First-principles data

Crystal  Space group  Case  Theory  Calculated min. direct gap [eV]
tetragonal SnGeO4  P-42_1m  +4.5% shear, axes [001] and [110]  PBE+D3(BJ)  1.015
MgSnO2  P21/m  -  HSE06@PBE  3.204